NH2/NH-terminated a-Si3N4 (4.3 NH2 nm⁻², 4.3 NH nm⁻²), O atom (bonded to C, and to Si of the surface) of intact adsorbed MeCHO, coverage 0.86 per nm² | r2SCAN ΔSCF on r2SCAN+rVV10 geometries (remark: not checked against measurements; one small patch, and a learned potential made the glass; the surface is metastable, as it has a lower form; at best metastable, as a reacted form is lower) | core-level O 1s binding-energy shift (relative to O bonded to C in gaseous MeCHO) -3.41 eV | initial-state part of the O 1s shift (relative to O bonded to C in gaseous MeCHO) -1.61 eV | final-state (screening) part of the O 1s shift (relative to O bonded to C in gaseous MeCHO) -1.80 eV
a-In–Ga–Zn–O with cation ratio In:Ga:Zn = 10:1:1, O atom (neighbours Ga at 1.89 Å (which has 4 O), In at 2.14 Å (5 O), In at 2.26 Å (5 O), Zn at 2.28 Å (4 O); 2.5 Å from the defect) at an O vacancy holding one H (charge +1; as H on metal; the missing O was bonded to 2 In, 1 Ga and 1 Zn; nearest metals In at 2.1 Å, Zn at 2.2 Å, In at 2.2 Å, Ga at 2.4 Å and In at 3.6 Å) | r2SCAN ΔSCF (remark: not checked against measurements; a learned potential made the glass; without the cell's charged background, about 0.2 eV higher per unit of positive charge) | EB(O 1s) − ⟨EB(O 1s, defect-free film)⟩ 0.78 eV
adsorbate-free Mo (110) facet, O atom (in CO; bonded to C, and to Mo of the surface) of reacted COS (split into CO (on Mo) and S (on Mo)), coverage 0.89 per nm² | RPBE ΔSCF on r2SCAN+rVV10 geometries (remark: not checked against measurements; other products may be lower) | O 1s binding energy plus the adsorbate-free surface's work function minus the 1s binding energy of O bonded to C in gaseous COS -4.86 eV
a-In–Ga–Zn–O with cation ratio In:Ga:Zn = 2:2:1, O atom (of a hydroxyl; neighbours In at 2.17 Å (which has 5 O), In at 2.30 Å (6 O), In at 2.52 Å (6 O); H at 0.992 Å; 0.99 Å from the defect) at interstitial H (charge -1; as a hydroxyl; nearest metals In at 2.6 Å, Ga at 2.7 Å, In at 2.8 Å, In at 2.9 Å and In at 2.9 Å) | r2SCAN ΔSCF (remark: a learned potential made the glass; the structure isn't a minimum in HSE06; metals trap two of the electrons, and in HSE06 such forms are almost never as stable as charge +1; includes a lasting rearrangement of the glass; without the cell's charged background, about 0.2 eV higher per unit of positive charge) | EB(O 1s) − ⟨EB(O 1s, defect-free film)⟩ 0.61 eV
amorphous In-Ga oxide (In:Ga = 3:1), O atom (of a hydroxyl; neighbours In at 2.13 Å (which has 6 O), In at 2.27 Å (6 O), In at 2.30 Å (6 O); H at 1.003 Å; 1.0 Å from the defect) at interstitial H (charge +1; as a hydroxyl; nearest metals In at 2.5 Å, In at 2.7 Å, In at 2.7 Å, In at 2.9 Å and In at 3.0 Å) | HSE06 ΔSCF on r2SCAN geometries (remark: a learned potential made the glass; includes a lasting rearrangement of the glass; without the cell's charged background, about 0.2 eV higher per unit of positive charge) | EB(O 1s) − ⟨EB(O 1s, defect-free film)⟩ 1.56 eV
indium gallium zinc oxide (P2/m, No. 10), H-vacancy pair (H_i–V_O), Ga and Zn ordered in rows, charge +1, on the O site with 2 Ga at 1.88 to 2.15 Å and 2 Zn at 1.97 Å, atom: O with 2 Ga at 1.87 to 1.96 Å and 2 Zn at 2.05 to 2.20 Å, 2.6 Å from the defect | r2SCAN ΔSCF (remark: such values missed their lab check) | O 1s binding energy shift with respect to the corresponding site in the pristine bulk 0.75 eV | ΔEB(O 1s) relative to the perfect-crystal O site average 1.01 eV | O 1s initial-state CLS vs. the equivalent site in defect-free bulk 0.87 eV | core-hole screening component of the oxygen 1s XPS chemical shift vs. the same crystallographic site in the defect-free crystal -0.12 eV
a-In–Ga–Zn–O with cation ratio In:Ga:Zn = 4:1:1, O atom (neighbours Ga at 1.81 Å (which has 4 O), In at 2.18 Å (6 O), In at 2.20 Å (5 O); 2.52 Å from the defect) at an O vacancy (charge +2; the missing O was bonded to 3 In and 1 Ga; nearest metals In at 2.2 Å, Ga at 2.2 Å, In at 2.4 Å, In at 2.7 Å and Zn at 3.0 Å) | HSE06 ΔSCF on r2SCAN geometries (remark: not checked against measurements; a learned potential made the glass; includes a lasting rearrangement of the glass; without the cell's charged background, about 0.2 eV higher per unit of positive charge) | EB(O 1s) − ⟨EB(O 1s, defect-free film)⟩ 0.30 eV
amorphous Al2O3 on amorphous In3GaZn2O8, O atom (bonded to 1 H at 0.98 Å, 1 Zn at 1.97 Å and 1 In at 2.14 Å; bonded to the added H; 1.7 Å into the amorphous In3GaZn2O8 from the interface) at an O vacancy with added 2 H (charge +2; 2.0 Å into the amorphous In3GaZn2O8 from the interface) in a stack | HSE06 ΔSCF (remark: atoms' shifts narrowly missed their lab check; one small model of the interface; includes a wider rearrangement of the stack; the passivant doesn't stay bonded at the defect) | O 1s core-level shift (CLS) referenced to the same atom in the defect-free cell 1.90 eV
wurtzite beryllia (P63mc, No. 186), vacancy-vacancy pair (V_O–V_Be), charge 0, atom: O with 3 Be at 1.54 to 1.56 Å, 1.8 Å from the defect | HSE06 ΔSCF on r2SCAN geometries (remark: such values missed their lab check) | O 1s binding energy shift with respect to the pristine bulk -1.75 eV
a-In–Ga–Zn–O with cation ratio In:Ga:Zn = 2:1:1, O atom (neighbours In at 2.15 Å (which has 5 O), In at 2.23 Å (5 O), In at 2.27 Å (6 O), In at 2.27 Å (6 O)), defect-free, quenched sample 7 | HSE06 ΔSCF on r2SCAN geometries (remark: not checked against measurements; a learned potential made the glass) | EB(O 1s) − ⟨EB(O 1s, defect-free film)⟩ -0.23 eV
a-InZnO (In:Zn = 2:1), O atom (neighbours Zn at 1.99 Å (which has 4 O), In at 2.10 Å (5 O), In at 2.15 Å (5 O)), defect-free, quenched sample 1 | r2SCAN ΔSCF (remark: not checked against measurements; a learned potential made the glass) | EB(O 1s) − ⟨EB(O 1s, defect-free film)⟩ -0.04 eV
a-In–Ga–Zn–O with cation ratio In:Ga:Zn = 1:2:1, O atom (neighbours Ga at 1.86 Å (which has 4 O), Zn at 1.99 Å (4 O), In at 2.24 Å (5 O)), defect-free, quenched sample 3 | r2SCAN ΔSCF (remark: not checked against measurements; a learned potential made the glass) | EB(O 1s) − ⟨EB(O 1s, defect-free film)⟩ 0.08 eV
Si(001) with an overlayer of HfSiO4, O atom (bonded to 2 Si at 1.64 to 1.65 Å with an angle of 141°; 4.1 Å from the defect's centre; 0.1 Å into the Si from the interface) at a Si dangling bond (backed by three Si) (charge 0; spin moment 1 μB; 0.7 Å into the Si from the interface) in a stack | PBEsol ΔSCF on HSE06 geometries (remark: atoms' shifts narrowly missed their lab check; one small model of the interface; the mean of any spin-split line) | O 1s core-level shift (CLS) referenced to the same atom in the defect-free cell 0.01 eV
a-In–Ga–Zn–O with cation ratio In:Ga:Zn = 1:4:1, O atom (of a hydroxyl; neighbours Ga at 1.87 Å (which has 4 O), Ga at 2.11 Å (6 O), Ga at 2.22 Å (5 O); H at 1.008 Å; 1.01 Å from the defect) at an O vacancy holding two H (charge +2; as one H on metal and a hydroxyl; the missing O was bonded to 1 In and 2 Ga; nearest metals Ga at 1.6 Å, Ga at 2.0 Å, In at 2.6 Å, Ga at 3.2 Å and Ga at 3.3 Å) | r2SCAN ΔSCF (remark: a learned potential made the glass; without the cell's charged background, about 0.2 eV higher per unit of positive charge) | EB(O 1s) − ⟨EB(O 1s, defect-free film)⟩ 1.27 eV
hexagonal lanthanum(III) oxide, H-N pair (H_i–N_O), charge 0, on the O site with 6 La at 2.73 Å, atom: O with 4 La at 2.33 to 2.44 Å, 4.8 Å from the defect | PBEsol ΔSCF on r2SCAN geometries (remark: such values missed their lab check) | O 1s binding energy shift with respect to the corresponding site in the pristine bulk 0.08 eV | ΔEB(O 1s) relative to the perfect-crystal O site average 0.21 eV
m-hafnium dioxide, H-vacancy pair (H_i–V_Hf), charge -1, atom: O with 1 O at 1.48 Å and 2 Hf at 2.14 to 2.15 Å, 2.1 Å from the defect | r2SCAN ΔSCF (remark: such values missed their lab check) | O 1s binding energy shift with respect to the corresponding site in the pristine bulk 1.93 eV | ΔEB(O 1s) relative to the perfect-crystal O site average 1.68 eV | O 1s initial-state CLS vs. the equivalent site in defect-free bulk 1.84 eV | core-hole screening component of the oxygen 1s XPS chemical shift vs. the same crystallographic site in the defect-free crystal 0.09 eV